Simulation summary

Calculations on an O atom (bonded to C) of intact adsorbed CO on surface-fluorinated monoclinic HfO2(001) bearing 7.6 bridging fluorine atoms per square nanometer (coverage 0.95 per nm²) with r²SCAN ΔSCF on r²SCAN+rVV10 geometries (remark: not checked against measurements; one of several forms of this termination; the surface is metastable, as it has a lower form; less sure, as electrons probably drifted into a level that the hole pulls down) yield a ΔBE(O 1s) vs. O bonded to C in CO(g) of -1.14 eV and a final-state contribution to the O 1s core-level shift relative to O bonded to C in gas-phase CO of -2.50 eV.